DFT results

Within PBEsol ΔSCF on r2SCAN+rVV10 geometries, a surface Ta atom (bonded to 5 N, and to O of the adsorbate; 0.6 Å below the adsorbate-free surface's top heavy atom; one of 2 alike) beside intact adsorbed HCOOH on bare cubic TaN(100), distorted (coverage 0.65 per nm²) (remark: its lab check passed, but had no case like this; the thin slab distorts; the surface is metastable, as it has a lower form; the slab is probably too thin, so it may be 0.4 eV off; at best metastable, as a reacted form is lower) is found to have a core-level Ta 4f7/2 binding-energy shift (relative to the substrate's own line) of -0.18 eV.